Simulation summary

When In2S3 (R-3m) (under biaxial strain of -1.5% in the (0001) plane) is calculated with r²SCAN+rVV10, the total energy per atom referenced to zero strain is 5.102 meV atom⁻¹ and the half-trace of the in-plane stress tensor (compression negative) is -2.417 GPa. When RuCu (Cmmm) is calculated with DFT-PBEsol, the cell volume per atom is 12.8 Å3/atom.